DFT results

## Al4V2O9 (space group P-3c1)
HSE06 (on a learned potential's structures, which DFT didn't relax again where its forces were small, with any size correction from that potential's own relaxations, and in HSE06's lattice) results
remark: here with no correction for the supercell's size
migration barrier for O by vacancies in all three directions, by HSE06: 1.65 eV